* beta-lithium orthophosphate, substitutional Br on the O site (site 3 of 3), 1-in-16 replacement: optPBE-vdW substitution energy 6.27 eV
* orthorhombic As2 Ga3 In3 Sb4 (No. 25), substitutional Zn on the Ga site (site 1 of 3), 1-in-6 replacement: TPSS (remark: doubtful: it includes the strain energy of another functional's geometry) substitution energy 0.47 eV
* NiAs-type scandium monotelluride, substitutional In on the Sc site, 1-in-18 replacement: PET-OMat-S (machine-learned potential) substitution energy 1.94 eV
* monoclinic As7 Br1 Cu1 P1 S7 (No. 14), substitutional Cl on the Br site, 1-in-4 replacement: DFT (LDA) substitution energy -0.19 eV
* orthorhombic C4 Fe1 K2 O4 (No. 70), substitutional Rh on the Fe site, 1-in-4 replacement: DFT-HSE06 (remark: doubtful: it includes the strain energy of another functional's geometry) substitution energy 1.56 eV
* cubic perovskite potassium metatantalate, substitutional Ir on the Ta site, 1-in-7 replacement: DFT-PBEsol (remark: doubtful: two programs disagree under PBEsol) substitution energy 8.55 eV
* MgTi4S8 (R-3m), Cl substituting for S (3-fold site), 1 in 32: DFT-PBEsol substitution energy -0.74 eV
* Zn2SnSiAs4 (I-4), In substituting for Zn (site 1 of 2), 1 in 8: DFT-PBEsol (remark: doubtful) substitution energy 0.82 eV
* rhombohedral Ni3 Pb2 S2 (No. 166), substitutional Ga on the Ni site, 1-in-12 replacement: MACE-MPA-0 (machine-learned potential) substitution energy 1.43 eV
* thortveitite-type scandium digermanate, substitutional Ni on the Ge site, 1-in-8 replacement: DFT-r2SCAN substitution energy 4.94 eV
* monoclinic Cd1 Cu2 S3 Se1 Sn1 (No. 8), substitutional Al on the Sn site, 1-in-4 replacement: DFT-PBEsol substitution energy -1.39 eV
* YRh4Ga6 (P-6m2), Co substituting for Rh (10-fold site), 1 in 12: DFT-PBEsol substitution energy 0.91 eV
* In3Ga3P5As (Pm), Si substituting for Ga (site 1 of 3), 1 in 6: DFT-HSE06 (remark: doubtful: it includes the strain energy of another functional's geometry) substitution energy 1.76 eV
* monoclinic Ge2 Sn1 (No. 8), substitutional Sb on the Ge site (site 6 of 8), 1-in-24 replacement: DFT-HSE06 (remark: doubtful: it includes the strain energy of another functional's geometry) substitution energy 0.56 eV
* SrMnSb2 (P4/nmm), Cd substituting for Sb (8-fold site), 1 in 16: DFT-PBEsol (remark: not the ground state; doubtful) substitution energy 0.54 eV
* monoclinic In1 N6 Sc2 Y3 (No. 8), substitutional C on the N site (next to 2 In, 3 Sc and 1 Y), 1-in-12 replacement: DFT-r2SCAN substitution energy 3.66 eV